Simulation summary

TbNi4B (space group P6/mmm, No. 191), H_{i} defect | r2SCAN (remark: 4f moments left out) | binding energy of an extra hydrogen atom to the host lattice 0.20 eV | volume occupied by a single inserted H atom 2.8 Å³ | M_tot(host cell + one H atom) − M_tot(host cell) 0.00 μ_B
Sc2OsSn (space group P21/m, No. 11) | r²SCAN+rVV10 | ρ 8.58 g/cc | cohesive energy Ec 5.63 eV/atom | density of states at the Fermi energy 0.689 per eV per atom